{"formula": "spinel zinc thiochromite", "xc": "r²SCAN+rVV10", "remark": "doubtful: it includes the strain energy of another functional's geometry", "heat of formation [eV per atom]": -1.1}
{"formula": "MoSi2-type CuHf₂", "sg": "I4/mmm, no. 139", "xc": "r2SCAN meta-GGA", "remark": "doubtful: it includes the strain energy of another functional's geometry", "heat of formation [eV per atom]": -0.2}
{"formula": "cubic H₆KRb₂Sc", "sg": "Fm3̄m, no. 225", "xc": "DFT (PBEsol)", "remark": "doubtful: it includes the strain energy of another functional's geometry", "heat of formation [eV per atom]": -0.3}
{"formula": "Sc6AlIn3N10", "sg": "Amm2", "xc": "revPBE", "remark": "doubtful: it includes the strain energy of another functional's geometry", "heat of formation [eV per atom]": -0.9}